Task: estimate the HSE06 hybrid DFT result for a vacancy of P next to interstitial H in zinc-blende GaP (F-43m) (charge -1, spin 1/2, about Cs symmetry, nucleus: P with 4 Ga at 2.35 to 2.40 Å, 2.4 Å from the atom with the most spin) (remark: the isotropic part lacks core polarization).
Answer: A<sub>iso</sub>(³¹P) 199 MHz and dipolar ³¹P hyperfine coupling T (A∥ = A<sub>iso</sub> + 2T) 19.6 MHz